| Formula | Symmetry | System | Functional | Result |
|---|---|---|---|---|
| KBa5(BO3)3Te | I4/mcm | interstitial H | the study of a defect (r2SCAN, against HSE06's band edges) | energy of formation of the defect with the Fermi energy at the gap centre, in the growth limit that favours it 0.65 eV |
| MgAl2TeSeS2 | R3m | Be replacing Al | the study of a defect (r2SCAN+rVV10, against HSE06's band edges, with one trapped carrier's self-interaction removed) | energy of formation of the defect with the Fermi energy at the gap centre, in the growth limit that favours it 0.53 eV |
| BeB2O4 | I-42d | interstitial Na | the study of a defect (r2SCAN, against HSE06's band edges) | energy of formation of the defect with the Fermi energy at the gap centre, in the growth limit that favours it 8.62 eV; interstitial incorporation energy of sodium from its elemental phase, with the Fermi level at the centre of the band gap 6.59 eV |
| In8Al4SbAs11 | Pm | interstitial H | the study of a defect (r2SCAN+rVV10, against HSE06's band edges) | energy of formation of the defect with the Fermi energy at the gap centre, in the growth limit that favours it 1.79 eV |
| Ge2SiO6 | P42/mnm | interstitial Cu | the study of a defect (r2SCAN, against HSE06's band edges) | energy of formation of the defect with the Fermi energy at the gap centre, in the growth limit that favours it 4.85 eV; interstitial incorporation energy of copper from its elemental phase, with the Fermi level at the centre of the band gap 4.85 eV |
| Be2SiS2Cl4 | Ibam | Al replacing Si | the study of a defect (r2SCAN+rVV10, against HSE06's band edges, with one trapped carrier's self-interaction removed) | energy of formation of the defect with the Fermi energy at the gap centre, in the growth limit that favours it 0.42 eV |
| orthorhombic zinc silicon nitride | - | B replacing Si | the study of a defect (r2SCAN, against HSE06's band edges) | energy of formation of the defect with the Fermi energy at the gap centre, in the growth limit that favours it 2.15 eV |
| Cu2SiSe3 | Cc | interstitial H | the study of a defect (r2SCAN+rVV10, against HSE06's band edges) | energy of formation of the defect with the Fermi energy at the gap centre, in the growth limit that favours it 1.33 eV; formation energy of interstitial H⁺ with the Fermi level at the valence band maximum 1.38 eV |
| Li3Nb2VO6 | Cmcm | interstitial H | the study of a defect (r2SCAN, against HSE06's band edges) | energy of formation of the defect with the Fermi energy at the gap centre, in the growth limit that favours it 2.54 eV |
| magnesium aluminum oxide spinel | - | interstitial Na | the study of a defect (r2SCAN, against HSE06's band edges) | energy of formation of the defect with the Fermi energy at the gap centre, in the growth limit that favours it 2.23 eV; interstitial incorporation energy of sodium from its elemental phase, with the Fermi level at the centre of the band gap 2.19 eV |
| chalcopyrite beryllium silicon nitride | - | Be self-interstitial | the study of a defect (r2SCAN, against HSE06's band edges) | energy of formation of the defect with the Fermi energy at the gap centre, in the growth limit that favours it 1.40 eV; interstitial E_f at EF = Eg/2 (elemental chemical potential) 1.15 eV |
| CsCdScSe3 | Cmcm | As replacing Se | the study of a defect (r2SCAN, against HSE06's band edges, with one trapped carrier's self-interaction removed) | energy of formation of the defect with the Fermi energy at the gap centre, in the growth limit that favours it 0.65 eV |